DFT results

We ran r2SCAN meta-GGA on pyrochlore Y2Hf2O7 (Fd-3m) and found that its linear pressure coefficient of Eg is -15.1 meV/GPa, its computed band-gap deformation potential dE_g/d ln V is 2.76 eV, its computed V(∂Eg^dir/∂V) is 2.76 eV and its modulus of hydrostatic compression is 182 GPa.
When Pb2TeO5 (C2/c) is calculated with r2SCAN meta-GGA, the linear pressure coefficient of Eg is 2.9 meV/GPa, the computed band-gap deformation potential dE_g/d ln V is -0.23 eV, the computed V(∂Eg^dir/∂V) is -0.25 eV and the modulus of hydrostatic compression is 78.3 GPa.